Calculated properties

Crystal	Space group	Method	K_0 [GPa]
InGaNAs	P3m1, trigonal	PET-OMat-S (machine-learned potential)	79
TiNiAl4	Amm2, orthorhombic	MEAM (force field)	127
Sn2PtSSe5	Cm, monoclinic	PBE+D3(BJ)	36
HfNbC2	P-6m2, hexagonal	PET-MAD-S 1.6 (machine-learned potential)	228